formula  symmetry  case  theory  remark  pairwise interaction energy ΔE_int (positive = repulsive) [eV]
Mg7AlPt4  C2, No. 5  middle impurity pair  r²SCAN  doubtful: the cell, or its vacuum, may be too small for this result  0.028